formula  space group  system  theory  result
SnGeSSe  Pm  +0.75% shear strain between [010] and [100]  HSE06@PBE  calculated band gap 0.96 eV
AuInSTe  R3m  -  DFT (LDA)  density of states within about 0.2 eV of the Fermi level 0.077 states/eV per atom
SiGe  P21/m  +1% biaxial strain in the (001) plane  GFN1-xTB (tight binding)  energy relative to the unstrained cell 2.120 meV/atom; mean in-plane stress, positive in tension 1.459 GPa
ZrHfN2  #123  under biaxial strain of -3% in the (001) plane  DFT-r2SCAN  calculated band gap 0.00 eV